Rh on Ce's site in ceria (CeO2) (space group Fm-3m) (with the pure elements as reservoirs) was studied in HSE06 hybrid DFT (remark: a hybrid suits this metal reservoir poorly; not checked against measurements), where its formation energy with Fermi level at valence band top (charge -1) equals 13.71 eV, its formation energy with Fermi level at valence band top (charge -2) equals 15.98 eV and its formation energy with Fermi level at valence band top (charge -3) equals 18.90 eV.
Within harmonic transition-state theory on optB88-vdW//rev-vdW-DF2, the surface reaction (CH3)3CNH2* → (CH3)3CNH* + H* on the (110) face of molybdenum with 1.1 preadsorbed C6H5CH3 per nm² (1.75 nm² cell) (remark: the same calculation in rev-vdW-DF2 missed its lab check on clean surfaces' barriers; any barrier to entering the layer is left out; may be too fast, as any rise to the separated fragments isn't counted) is found to have a log10 of the reaction probability per collision from the gas (300 °C, if the layer doesn't block it) of 0.0.
Within RPBE//r2SCAN+rVV10, the reaction C2H2(g) → C2H2* (addition to dangling bonds; one C atom bonds to each site) at two top atoms that face each other across a trough (bare Si and bare Si) on otherwise H-covered Si(110) (1.25 nm² cell) (remark: r2SCAN+rVV10 missed its lab check on barriers) is found to have a transition-state energy (relative to the separated reactants) of 0.21 eV and a reverse barrier of 2.49 eV.
The band of the O-H stretch of OH bonded to Hf (the 2nd highest in wavenumber of 3 such; one mode per cell) at the reacting site before the step Hf-O-H* + GaMe3 → Hf-O-GaMe2* + CH4 (earlier: HfCl4 binds at O-H and loses Cl as HCl, then H2O replaces the grafted group's Cl with OH, releasing HCl (three times)) on α-cristobalite SiO2(101) with 4.9 single silanols per nm² (1.6 nm² cell) was studied in r2SCAN+rVV10, where its mean length of the stretching bonds equals 0.959 Å and its Cartesian force constant between the bond's two atoms (along the bond) equals 51.2 eV/Å².
Within ωB97M-V/SMD//B3LYP-D4, the InP model cluster In(OH)2(H2O)-PH2 at the second transition state of its indium–phosphorus bond scission by HF in aqueous medium (4 further explicit waters, etchant at 1 mol/L, a path on which the metal first binds the new group; at this point: In-F forms) is found to have a In-P Wiberg bond order (bond to the leaving group) of 0.56, an intrinsic atomic orbital charge on the central In of 1.46 e, an intrinsic atomic orbital charge on the leaving P of 0.24 e and a In-F Wiberg bond order (forming bond) of 0.03.
diffusion of the pair of substitutional S and a vacancy on Si sites along the (113) twin boundary in C54 TiSi2 (with a the shortest axis and c the longest) was studied in r2SCAN meta-GGA (remark: not checked against measurements), where its migration barrier (along [1-10]) equals 1.34 eV, its migration barrier (in the plane, perpendicular to [1-10]) equals 1.51 eV, its migration barrier in the easiest direction minus the bulk's equals 0.44 eV and its migration barrier in the easiest direction minus the bulk's, plus the segregation energy equals -1.40 eV.
Within G0W0@ωB97X-D3(BJ)//ωB97X-D3(BJ), gaseous WCl2(OH) (name: dichloro(hydroxo)tungsten) (remark: not checked against measurements) is found to have a binding energy of occupied level 7 (counted from the highest, with levels of like energy grouped) of 12.7 eV, a binding energy of occupied level 8 (counted from the highest, with levels of like energy grouped) of 12.9 eV, a binding energy of occupied level 9 (counted from the highest, with levels of like energy grouped) of 13.6 eV, a binding energy of occupied level 10 (counted from the highest, with levels of like energy grouped) of 13.9 eV, a binding energy of occupied level 11 (counted from the highest, with levels of like energy grouped) of 13.9 eV and a binding energy of occupied level 12 (counted from the highest, with levels of like energy grouped) of 14.0 eV.
A substitutional Ir impurity at the Ga site in zinc-blende gallium(III) arsenide (space group F-43m, No. 216) (charge 0, spin 1, about Cs symmetry, nucleus: As with 4 Ga at 2.45 to 2.46 Å, 6.19 Å from the atom with the most spin, mean of 4 alike) was studied in PBEsol on HSE06 geometries (remark: the ground state is unsure; the isotropic part lacks core polarization; in a test radical the isotropic part was over 25% off the all-electron value), where its isotropic ⁷⁵As hyperfine coupling a equals 39.2 MHz and its axial ⁷⁵As hyperfine coupling b (A∥ = a + 2b) equals 3.54 MHz.
Within r2SCAN+rVV10, the reaction OMe* + H* → MeOH (ligand's removal by adsorbed hydrogen; following MeOH → OMe* + H*) on pristine Pt(111) surface (1.07 nm² cell) (remark: its electronic state is in doubt) is found to have a zero-point correction to the activation barrier of 0.01 eV and a zero-point correction to the reaction energy (to the separated products) of 0.15 eV.
Within PBE0-D3(BJ)/SMD//B3LYP-D4 with no outer waters, the aqueous conversion of [Hf(C7H4O3)(OH)2(H2O)3] (distorted capped trigonal prismatic, singlet, ligand bound by 1 carboxyl O and 1 phenolic O) to [Hf(C7H4O3)(OH)2(H2O)2] (octahedral, singlet, ligand bound by 1 carboxyl O and 1 phenolic O) (balanced by liquid water; ligand, in any protonation state: salicylate) (remark: not checked against measurements) is found to have a standard Gibbs energy change at 25 °C of -19.8 kJ/mol.
Ca on Si's site in 4H-SiC (space group P63mc) (4H polytype, charge 0, spin 1, on the quasi-cubic site of Si, about Cs symmetry, nucleus: C with 4 Si at 1.87 to 1.90 Å, 2.76 Å from the atom with the most spin, mean of 2 alike) was studied in HSE06 hybrid DFT, where its principal ¹³C hyperfine value (smallest in size) equals 4.86 MHz, its principal ¹³C hyperfine value (middle in size) equals 4.96 MHz, its principal ¹³C hyperfine value (largest in size) equals 15.4 MHz and its core-polarization part of the isotropic ¹³C hyperfine coupling equals -3.65 MHz.
the surface reaction AlH(CH3)2_ads → Al(CH3)2_ads + H_ads on RuAl(110), Al/Ru termination was studied in harmonic transition-state theory on optB88-vdW//rev-vdW-DF2 (remark: the same calculation in rev-vdW-DF2 missed its lab check on barriers; it probably has a faster way to split), where its log10 of the forward rate constant in s⁻¹ (200 °C) equals 12.3, its log10 of the forward rate constant in s⁻¹ (300 °C) equals 12.7, its log10 of the forward rate constant in s⁻¹ (400 °C) equals 13.0, its log10 of the backward rate constant in s⁻¹ (300 °C, per site at unit coverages) equals 11.9 and its log10 of the reaction probability per collision from the gas (300 °C) equals 0.0.
Within r2SCAN meta-GGA, an O atom (bonded to 1 In and 2 Zn; to 2 In and 2 Zn without the defect; 3.81 Å from the defect) at interstitial H (charge -1; as a hydroxyl; nearest metals Zn at 2.4 Å, Zn at 2.5 Å, Zn at 2.8 Å, Zn at 2.8 Å and Zn at 2.8 Å) in amorphous In-Zn-O with In:Zn = 1:1 (remark: such values missed their lab check; a learned potential made the glass; it may ionize in a larger cell; metals trap two of the electrons, and in HSE06 such forms are almost never as stable as charge +1; the sign means little, as η is near 1) is found to have a quadrupole coupling C_Q of ¹⁷O of 2.79 MHz and a field-gradient asymmetry η of 0.92.
A vacancy–Si defect pair (v_N–Si_Al) in wurtzite aluminium nitride (charge -1, spin 1/2, about Cs symmetry, nucleus: N with 4 Al at 1.88 to 2.00 Å, 2.0 Å from the atom with the most spin, mean of 2 alike) was studied in HSE06 hybrid DFT, where its principal ¹⁴N hyperfine value (smallest in size) equals 16.7 MHz, its principal ¹⁴N hyperfine value (middle in size) equals 16.8 MHz, its principal ¹⁴N hyperfine value (largest in size) equals 20.9 MHz and its core-polarization part of the isotropic ¹⁴N hyperfine coupling equals -0.94 MHz.
The reaction O-H* + MoO2Cl2 → O-MoO2Cl* + HCl (first ligand exchange) on hydroxylated wurtzite ZnO(10-10), with 3.0 terminal OH, 3.0 bridging OH and 3.0 H2O per nm² (1.34 nm² cell) was studied in r2SCAN+rVV10 (remark: not checked against measurements; other bonds change too), where its reaction energy (from the separated reactants to the separated products) equals -0.51 eV, its reaction energy (from the separated reactants to the adsorbed products, before desorption) equals -0.78 eV and its desorption energy of the gaseous product equals 0.27 eV.
Within r2SCAN-D4//rev-vdW-DF2, solid Cr(CH2tBu)4 (CH2tBu has SMILES CC(C)(C)[CH2-]) (molecular crystal, space group Pbca, 8 formula units per primitive cell, an ordered model of a disordered crystal) (remark: the same calculation in rev-vdW-DF2 missed its lab check on differences between like compounds) is found to have a static sublimation energy (no vibrations) of 95.1 kJ/mol, a sublimation enthalpy at 298 K (estimated as the static energy minus 2RT) of 90.1 kJ/mol and a D4 dispersion part of the static sublimation energy of 74.3 kJ/mol.